Within r2SCAN+U, FeBiSr2O6 in P2_1/c, monoclinic is found to have a highest phonon frequency ω_max of 663 cm-1, an average phonon frequency of 284 cm-1, an equivalent Debye temperature for the first phonon frequency moment of 545 K, a largest frequency gap in the phonon band structure of 43 cm-1, a zero-point energy of 52.8 meV per atom and a constant-volume specific heat (Cv, 298 K) of 0.389 J/g·K.

Within r²SCAN, α-gallium oxide is found to have a Raman shift Δν̃ of the most intense peak of 286 cm-1, a percentage contribution of the strongest mode to the total integrated Raman intensity of 27, a scattering efficiency per unit path length and solid angle of the strongest Raman peak of 11 ×10⁻⁹ per cm per sr, a Raman scattering efficiency dS/dΩ summed over all modes of 40 ×10⁻⁹ per cm per sr and an average electronic dielectric constant of 4.01. Experimentally, it has an electronic permittivity of 3.69 (α, corundum).

Within r²SCAN, P2TeS6 in R3, rhombohedral is found to have an ordinary index of refraction no (E ⊥ c) of 3.017 and a refractive index for light polarized along the c axis of 2.274.

Cr4MnCuSe8 in F-43m, cubic (at 600 K) was studied in r²SCAN, where its cubic-to-harmonic force ratio in percent at classical thermal displacements equals 26, its Γ_4ph as a percentage of Γ_total for heat-carrying phonons equals 12 and its Wigner coherence term as a percentage of total κL equals 5.

WNi2Se4 in I-42m, tetragonal (at 300 K) was studied in r2SCAN+rVV10, where its heat-carrier mean free path (median) equals 33 nm, its median phonon group velocity (heat-carrying modes) equals 1.5 km/s and its median heat-carrier lifetime equals 18 ps.

MgO in Ibam (at 600 K) was studied in r²SCAN, where its phonon frequency at 50% of cumulative κ_lat (grain size 100 nm) equals 166 cm-1 and its phonon frequency at 90% of cumulative κ_lat (grain size 100 nm) equals 348 cm-1.

SnLaBa2S5 in Cmc2_1, orthorhombic was studied in r2SCAN with spin–orbit coupling (remark: The undoped crystal's own electrons and holes change the coefficient by 10 μV/K or more up to 10²¹ per cm³ at 300 K, up to 10²¹ at 600 K and up to 10²¹ at 900 K, and the second set's often at heavier doping and lower temperature too. Those values, of which some even have their sign reversed, hang on the overlap, and on giving electrons and holes the same relaxation time. r2SCAN can close a real gap. HSE06 gives these bands no gap), where its intrinsic Seebeck coefficient at room temperature with DOS scattering equals 5 μV K⁻¹, its intrinsic Seebeck coefficient at 600 K with DOS scattering equals 8 μV K⁻¹ and its intrinsic Seebeck coefficient at 900 K with DOS scattering equals 12 μV K⁻¹.

SrNi3C4O12 in R32, rhombohedral (at 600 K) was studied in r2SCAN+U, where its κL along a equals 1.5 W/(m K), its κ_lat (b axis) equals 1.5 W/(m K) and its c-axis lattice thermal conductivity equals 1.5 W/(m K).

BaAl2Sb2O7 in R32 was studied in r²SCAN (remark: signs depend on the cell's orientation), where its SHG coefficient d11 equals -2.38 pm/V.

Within r2SCAN with spin–orbit coupling, B20 GaPt (remark: The undoped crystal's own electrons and holes change the coefficient by 10 μV/K or more up to 10²¹ per cm³ at 300 K, up to 10²¹ at 600 K and up to 10²¹ at 900 K, and the second set's often at heavier doping and lower temperature too. Those values hang on the overlap, and on giving electrons and holes the same relaxation time. HSE06 gives these bands no gap) is found to have an intrinsic Seebeck coefficient at room temperature with DOS scattering of -5 μV K⁻¹, an intrinsic Seebeck coefficient at 600 K with DOS scattering of -18 μV K⁻¹ and an intrinsic Seebeck coefficient at 900 K with DOS scattering of -31 μV K⁻¹.

wurtzite zinc sulfide in P6_3mc, hexagonal was studied in r²SCAN, where its Frohlich parameter (hole) equals 1.1 and its electron Fröhlich coupling constant equals 0.53.

Within r²SCAN, AlNb3As6O24 in R3, rhombohedral is found to have a maximum polar LO phonon wavenumber of 1050 cm-1.